DFT results

Crystal & Symmetry & System & Theory & Remark & Result \\
\hline
4H-SiC & P63mc & Cl on C's site next to Mg on Si's site, 4H polytype, charge -1, on the C site with 4 Si at 1.88 to 1.90 Å and the Si site with 4 C at 1.88 to 1.89 Å, atom: Cl with 3 Si at 2.20 to 2.60 Å and 1 Mg at 2.30 Å, part of the defect & r2SCAN meta-GGA & - & Bader charge of Cl (ground state) -0.92 e \\
initially clean Ru(10-10) after adsorption of 2.2 I atoms per nm² & - & reaction 1/2 I2(g) → I(surface), 0.92 nm² cell & RPBE//r2SCAN+rVV10 & r2SCAN+rVV10 missed its lab check; r2SCAN+rVV10's magnetism here may be an artefact & mean reaction energy (from zero up to this coverage) -1.90 eV; mean reaction energy (from 1.1 per nm² up to this coverage) -1.89 eV \\
OH-terminated m-HfO2(001) (7.6 bridging OH nm⁻²) & - & Hf atom (in C4H12HfN2; bonded to 2 N, and to 3 O of the surface) of the adsorbed product of the step O-H* + O-Hf(NMe2)3* → (O)2Hf(NMe2)2* + HNMe2 (earlier: Hf(NMe2)4 binds at O-H and loses NMe2 as HNMe2), coverage 0.95 per nm² & r2SCAN ΔSCF on r2SCAN+rVV10 geometries & its lab check passed, but had no case like this; the product may have lower forms; less sure for a transition metal in a compound & core-level Hf 4f7/2 binding-energy shift (relative to the substrate's own line) -0.51 eV; initial-state part of the Hf 4f7/2 shift (relative to the substrate's own line) -0.66 eV; final-state (screening) part of the Hf 4f7/2 shift (relative to the substrate's own line) 0.15 eV \\
a-In-Ga-O (cation ratio In:Ga = 1:5) & - & Ga atom (bonded to 4 O; 3.17 Å from the defect) at an O vacancy (charge 0; the missing O was bonded to 3 Ga; nearest metals Ga at 1.4 Å, Ga at 1.6 Å, Ga at 2.8 Å, Ga at 3.2 Å and Ga at 3.4 Å) & r2SCAN meta-GGA & not checked against measurements; a learned potential made the glass; with the core hole its sign may differ & initial-state Ga 1s binding-energy shift (relative to its element's mean in the defect-free film) -0.29 eV; initial-state Ga 1s binding-energy shift (relative to the same atom without the defect) -0.10 eV \\
orthorhombic TiSi2 & Fddd & antimony impurity atoms dissolved, rich limits set by the pure elements or spontaneous vacancies, ignoring other compounds & RPBE on r2SCAN geometries & not checked against measurements & equilibrium activation energy of diffusion as an interstitial, from its most stable site (Ti-rich) 4.89 eV; equilibrium activation energy of diffusion as an interstitial, from its most stable site (Si-rich) 4.12 eV \\
AlAs (F-43m) with Si on 1.56% of the Al sites (3.4×10²⁰ cm⁻³) & - & periodic array of neutral dopants, at the undoped r2SCAN lattice, no spin-orbit coupling & HSE06 on r2SCAN geometries & this method missed its lab check & calculated change in the band gap (undoped host with as many electrons in jellium) -0.023 eV; optical effective mass (undoped host with as many electrons in jellium) 0.362 m_e; unscreened plasma energy (undoped host with as many electrons in jellium) 1.14 eV \\
the aqueous cleavage of the Si-Ge bond of SiH(GeH3)2-GeH3 (a cluster model of SiGe) by NH2O⁻ & - & 3 further explicit waters, etchant at 1 mol/L, associative path & r2SCAN-D4/SMD//B3LYP-D4 & this method missed its lab check; no saddle was found, so a constrained structure stands in for it & Gibbs energy of the first transition state relative to the separated reactants (Si-O forms, 25 °C) 32.1 kJ/mol; Gibbs energy of the second transition state relative to the separated reactants (Si-Ge breaks, 25 °C) 47.6 kJ/mol \\
β-Si3N4(0001) with 6.0 NH2 and 6.0 NH per nm² & - & band of the antisymmetric N-H stretch of weakly hydrogen-bonded NH2 bonded to Si (2 modes per cell) at the reacting site after the step N-H* + HfBr4 → N-HfBr3* + HBr, 1.5 nm² cell & rev-vdW-DF2 & not checked against measurements; the product may have lower forms & infrared intensity (per cell, field normal to the surface) 0.2 km/mol \\
shorted capacitor of tetragonal (P42/nmc) ZrO2 (100) between O-ended IrO2(100) electrodes & - & 8 cation planes thick, clamped to the polar phase's lattice, pseudocubic indices, fourfold axis in the plane along the polar phase's long axis, rutile IrO2 strained to fit the film, single domain & RPBE on r2SCAN+rVV10 geometries & not checked against measurements; an electrode reconstructed in the reference capacitor; an interface reacted in the reference capacitor; the film didn't stay polar in the reference capacitor & energy relative to the same capacitor with a film that started polar 2 meV per formula unit \\
tetragonal SrTiO3 & I4/mcm & Ag on Ti's site, charge -1, spin 1, about C1 symmetry, nucleus: Ag with 6 O at 2.07 to 2.09 Å, part of the defect and with the most spin & DD-PBE0 on HSE06 geometries & some of the distortion may be the host's own & net spin on the atom (in its Voronoi cell) 0.849 electrons \\
a-InGaZnO4 obtained at a quenching rate of 270 K ps⁻¹ & - & O atom (bonded to 1 In, 2 Ga and 1 Zn; to 2 In and 1 Ga without the defect; 2.57 Å from the defect) at an O vacancy with one H 3.6 Å away (charge -1; as H on metal; the missing O was bonded to 2 In and 1 Ga; the metals nearest to the vacant site are Zn at 1.5 Å, In at 1.9 Å, Zn at 2.1 Å, Zn at 2.6 Å and Ga at 3.0 Å) & LAK on r2SCAN geometries & such values missed their lab check; a learned potential made the glass; metals trap two of the electrons, and in HSE06 such forms are almost never as stable as charge +1; includes a lasting rearrangement of the glass & quadrupole coupling C_Q of ¹⁷O -1.65 MHz \\
Si-rich a-SiN:H with 13 at.% H (Si52N56H16 model) & - & one He atom, at one cell's lowest site, centred 2.14 Å from the nearest atom of the undisturbed glass, closest contact He to H 2.16 Å, at rest & r2SCAN+rVV10 & the glass is a bond-switching model & harmonic wavenumber of the guest with the glass held still (highest mode) 280 cm-1; harmonic wavenumber of the guest with the glass held still (2nd highest mode) 160 cm-1; harmonic wavenumber of the guest with the glass held still (3rd highest mode) 110 cm-1 \\